| Formula | Symmetry | Case | Method | Remark | Result | experiment |
|---|---|---|---|---|---|---|
| Ti2Nb2C3N(11-20) | R-3m, no. 166 | 7.7 Å thick film | PBEsol | - | surface energy γ 3.39 J m⁻² | - |
| GaAl4Sb5(100) | I-4m2, no. 119 | 4.4 Å thick film | r2SCAN | - | calculated smallest direct gap 1.601 eV | Al0.8Ga0.2Sb (alloy, F-43m): band gap = 1.49 eV (300 K, cast ingot, p-type 8.6e17 to 2.8e18 cm-3, optical) |
| InGaAlP3 | Cc, no. 9 | - | HSE06 | - | V/N 22.0 Å3/atom | - |
| trilithium tantalate (Li3TaO4) | P2/c, no. 13 | Va_Li^0 (site 4 of 6), 48-atom supercell, referenced to the pure elements | MACE-MPA-0 (machine-learned potential) | - | defect formation enthalpy ΔHf 3.01 eV | - |
| Ba2Se3 | Cmc2_1, no. 36 | Ca_Ba, 1 of 12 replaced | r2SCAN | - | unit-cell parameter a 8.549 Å; b 9.155 Å; lattice constant c 8.421 Å; average of the 7 shortest interatomic distances from the doping site 3.220 Å; lattice volume change on a per-atom basis -1.492 % | - |
| Pd5Al2(001) | C2/c, no. 15 | 7.1 Å thick film | HSE06 | - | calculated band gap 0.00 eV | - |
| NaCdAs(001) | Pnma, no. 62 | 4.0 Å thick film | PBEsol | - | electron affinity χ 2.64 eV | - |
| V2MoFe | P4/mmm, no. 123 | Mo_V^0, 32-atom supercell, referenced to the pure elements | HSE06 | doubtful: it includes the strain energy of another functional's geometry | defect formation enthalpy ΔHf 1.00 eV | - |
| La6InPb2 | P-62m, no. 189 | - | r2SCAN+SOC | - | electronic DOS in a window of about ±0.4 eV centered on the Fermi energy 1.291 states/eV per atom | - |
| RaN2(010) | C2/c, no. 15 | 8.9 Å thick film | rMS-RPBEl | - | electron work function 1.25 eV | - |
| VMoN2 | Pmm2, no. 25 | - | r2SCAN | - | electronic DOS in a window of about ±0.4 eV centered on the Fermi energy 0.458 states/eV per atom; mixing enthalpy with respect to P-6m2 MoN and P-6m2 VN -21.36 meV/atom | - |
| Hf3RhPd2Al3 | P-62m | (10-10) surface, 12.4 Å film | HSEsol | - | electronic DOS in a window of about ±0.2 eV centered on the Fermi energy 0.470 states/eV per atom | - |
| Hf2Ni2Ga(100) | P4/mbm, no. 127 | 10.3 Å thick film | r2SCAN | - | electron work function 3.72 eV | - |
| V2MnBr6 | C2/m, no. 12 | freestanding sheet, 1L | rVV10 | not the ground state | maximum local spin moment 4.539 μB | - |
| Y4Zn3Sn(10-10) | R-3m, no. 166 | 5.8 Å thick film | HSEsol | - | calculated band gap 0.00 eV | - |
| Ba2Ga3Al4Ge | P-4m2, no. 115 | - | PBEsol | - | electronic DOS in a window of about ±0.4 eV centered on the Fermi energy 0.268 states/eV per atom | - |
| Ca2AsH(100) | P4/nmm, no. 129 | 6.5 Å thick film | SevenNet-l3i5 (machine-learned potential) | - | surface energy γ 0.52 J m⁻² | - |
| Al4PAsSb2 | Cm, no. 8 | - | r2SCAN | - | heat of formation -0.43 eV/atom | - |
| In2GaAlAs4 | I-42m | Sn substituting for Ga, 1 in 5 | LDA | doubtful: it includes the strain energy of another functional's geometry | substitution energy E_sub 0.93 eV | - |
| Sn3Si3N8 | Pm, no. 6 | - | HSE06 | - | calculated band gap 3.03 eV | - |
| lithium aluminum diselenide (LiAlSe2) | I-42d, no. 122 | (110) surface plane, 10.3 Å thick film | HSEsol | - | electron affinity χ 3.22 eV | - |
| AuCu2In | I-4m2, no. 119 | Va_Au^0, supercell size: 36 atoms | r2SCAN | - | electronic DOS in a window of about ±0.4 eV centered on the Fermi energy 0.293 states/eV per atom | - |
| Ta3Si5C8 | P3m1, no. 156 | - | HSEsol | - | electronic DOS in a window of about ±0.4 eV centered on the Fermi energy 0.224 states/eV per atom | - |
| RhPd | P3m1 | (11-20) surface, 5.4 Å film | r2SCAN | - | surface energy γ 2.16 J m⁻² | - |
| K2HZnSbS4 | P-1, no. 2 | Ba_K (9-fold site), 1 of 8 replaced | r2SCAN+D4 | doubtful: a missing or small moment may come from starting with too little spin, or none | calculated width of the largest electronic gap close to EF 2.076 eV; calculated electronic gap between occupied and empty levels 0.000 eV | - |
| HfZr3Mo2Ge4 | Amm2 | - | r2SCAN | - | electronic DOS in a window of about ±0.4 eV centered on the Fermi energy 0.335 states/eV per atom; mixing enthalpy with respect to P4/mbm Hf2MoGe2 and P4/mbm Zr2MoGe2 0.360 meV/atom | - |
| Zr3W3Al2C4 | P-3m1, no. 164 | C_Al^0, supercell size: 48 atoms | r2SCAN+rVV10 | - | electronic DOS in a window of about ±0.4 eV centered on the Fermi energy 0.372 states/eV per atom | - |
| Pt3Ni | P-6m2 | neutral Ni-on-Pt antisite (next to 12 Pt), 36-atom cell, Pt-rich | MACE-MPA-0 (machine-learned potential) | - | defect formation enthalpy ΔHf -0.24 eV | - |
| SO3 | P21/c | Sb substituting for S, 1 in 8 | GW (G0W0@r2SCAN) | - | calculated width of the largest electronic gap close to EF 2.853 eV; calculated electronic gap between occupied and empty levels 2.448 eV | - |
| SrB2S4 | P2/m | As substituting for S (site 1 of 2), 1 in 16 | LDA | - | total magnetization of the cell 1 μB; maximum local spin moment 0.556 μB | - |
| KNdS2 | R-3m | - | PBEsol | - | magnetic moment 0.75 μ_B/atom | - |
| TiNiSb | F-43m, no. 216 | Co_Ni, 1 of 8 replaced | r2SCAN | - | substitution energy E_sub -0.29 eV | - |